First-principles data

We ran r2SCAN ΔSCF on r2SCAN+rVV10 geometries on a surface Ti atom (bonded to 5 N, and to O of the adsorbate; 0.1 Å above the adsorbate-free surface's top heavy atom; one of 2 alike) beside intact adsorbed O2 on pristine TiN(100) (at a coverage of 0.86/nm²) (remark: its lab check passed, but had no case like this) and found that its Ti 2p3/2 relative binding energy (substrate line set to zero) is 0.58 eV, its Ti 2p3/2 XPS shift due to initial-state effects, measured from the substrate's own peak is 0.52 eV and its relaxation contribution to the Ti 2p3/2 chemical shift with respect to the substrate peak is 0.06 eV.